Simulation summary

monoclinic ScGa3Al3N7 (Cm, no. 8), neutral N monovacancy (site 5 of 7), supercell of 42 atoms; DD-RSH-CAM (remark: doubtful); calculated widest gap in the density of states around EF: 1.721 eV
monoclinic Cs3Bi3S3TeSe2 (Cm, no. 8); DFT (PBEsol); transverse wave speed cT in a polycrystalline solid: 1.780 km/s; θD from the mean sound velocity: 185.1 K
tetragonal La2Ni4AlP3 (P-4m2, no. 115), Zn incorporated on the Al sublattice, 1 of 4 replaced; optB88-vdW; density of states within about 0.4 eV of the Fermi energy: 0.591 states/eV per atom
Sr2CaMg3, (110) film, about 9 Å thick (on the ordered crystal's own axes), with Ba for the outermost Ca; optB86b-vdW; work function: 2.94 eV